First-principles data

Q: What does r²SCAN give for orthorhombic Nd₃RuO₇ (Amm2, No. 38) (remark: 4f levels left out)?
A: The calculated smallest direct gap is 1.25 eV.

Task: estimate the r²SCAN result for Cu3Sc2(SeO3)6 (P21/c).
Answer: calculated smallest direct gap 1.41 eV